[r²SCAN] hexagonal La2O3 (P-3m1), Ge on La's site next to N on O's site, charge 0, on the O site with 4 La at 2.37 to 2.45 Å: Bader charge of one O atom 2.2 Å from the defect center = -1.38 e, q_Bader(O) averaged over 2 atoms 2.4 Å from the defect center = -1.35 e, Bader charge of one La atom 2.9 Å from the defect center = 2.07 e, q_Bader(La) averaged over 2 atoms 3.1 Å from the defect center = 2.08 e, q_Bader(O) averaged over 2 atoms 3.3 Å from the defect center = -1.41 e, q_Bader(O) averaged over 2 atoms 3.6 Å from the defect center = -1.37 e
[r2SCAN on r2SCAN+rVV10 geometries] amorphous SiO2 bearing 4.1 OH groups per square nanometer, surface O atom (bonded to Si, and to P of the adsorbate; 0.4 Å below the adsorbate-free surface's top heavy atom; one of 2 alike) beside the adsorbed product of the step O-H* + O-PCl2* → (O)2PCl* + HCl (earlier: PCl3 binds at O-H and loses Cl as HCl), coverage 0.69 per nm² (remark: one small patch, and a learned potential made the glass; the surface is metastable, as it has a lower form; the product may have lower forms): Q_Bader of O (ground state) = -1.57 e, Bader charge on core-ionised O, counting the hole's positive charge = -0.90 e
[r²SCAN] ordered Hf0.5Zr0.5O2 (Pc, No. 7), Ti_Hf-H_i pair, polar orthorhombic phase, Hf and Zr in alternate (001) planes, charge +1: Bader charge of one O atom 1.2 Å from the defect center = -1.33 e, Bader charge of one O atom 1.7 Å from the defect center = -1.29 e, Bader charge of one O atom 1.9 Å from the defect center = -1.28 e, q_Bader(O) averaged over 2 atoms 2.7 Å from the defect center = -1.29 e, Bader charge of one O atom 2.8 Å from the defect center = -1.28 e, Bader charge of one O atom 3.0 Å from the defect center = -1.29 e
[r²SCAN] corundum (aluminum(III) oxide), La_Al-O_i pair, charge 0, atom: O with 1 O at 1.44 Å, 1 Al at 1.73 Å and 1 La at 2.37 Å, part of the defect: QTAIM atomic charge of O in the ground state = -0.79 e, Bader charge difference Δq of O (defective minus pristine crystal) = 0.88 e